Calculated properties

crystal, case, method, remark, result
gas-phase reaction YHCl2 → YCl2 + H, -, r2SCAN-D4//PBE0-D3(BJ), not checked against measurements, bond dissociation enthalpy at 298 K 286.9 kJ/mol
gas-phase reaction Al(OiPr)3 → Al(OiPr)2 + OiPr, -, CCSD(T)//PBE0-D3(BJ), not checked against measurements, bond dissociation enthalpy at 298 K 493.3 kJ/mol
gas-phase reaction BiCl2(NCO) → BiCl2 + NCO, -, PBE0-D3(BJ), not checked against measurements, bond dissociation enthalpy at 298 K 284.3 kJ/mol; reaction entropy at 298 K and 1 bar 157 J/(mol K)
gas-phase reaction TiHCl3 → TiHCl2 + Cl, -, r2SCAN-D4//PBE0-D3(BJ), -, bond dissociation enthalpy at 298 K 435.0 kJ/mol
the gas-phase reaction Li(hfac) → Li + hfac, hfac: hexafluoroacetylacetonato, PBE0-D3(BJ), not checked against measurements, bond dissociation enthalpy at 298 K 518.5 kJ/mol; reaction entropy at 298 K and 1 bar 144 J/(mol K)
gas-phase reaction La(NHMe)3 → La(NHMe)2 + NHMe, -, ωB97M-V//PBE0-D3(BJ), not checked against measurements, bond dissociation enthalpy at 298 K 364.3 kJ/mol; Gibbs energy of reaction at 298 K and 1 bar 311 kJ/mol; Gibbs energy of reaction at 500 K and 1 bar 273 kJ/mol; Gibbs energy of reaction at 700 K and 1 bar 235 kJ/mol
gas-phase reaction MnCp(CO)2(NCMe) → MnCp(CO)2 + MeCN, NCMe: acetonitrile, r2SCAN-D4//PBE0-D3(BJ), this method missed its lab check; a ground state's spin is unsure, bond dissociation enthalpy at 298 K 137.7 kJ/mol
gas-phase reaction WO2(OiPr)2 → WO2(OiPr) + OiPr, -, r2SCAN-D4//PBE0-D3(BJ), not checked against measurements, bond dissociation enthalpy at 298 K 447.3 kJ/mol